{"formula": "InGaZnO4 (amorphous)", "case": "8 non-hydroxyl O atoms (those within 4 Å of the defect) at interstitial H (charge -1; as a hydroxyl; nearest metals In at 2.5 Å, In at 2.5 Å, In at 2.6 Å, Zn at 2.9 Å and Ga at 3.1 Å)", "xc": "r²SCAN", "remark": "not checked against measurements; a learned potential made the glass; metals trap two of the electrons, and in HSE06 such forms are almost never as stable as charge +1; includes a lasting rearrangement of the glass; without the cell's charged background, about 0.2 eV higher per unit of positive charge", "mean initial-state O 1s binding-energy shift (relative to the same atoms without the defect) [eV]": -0.10}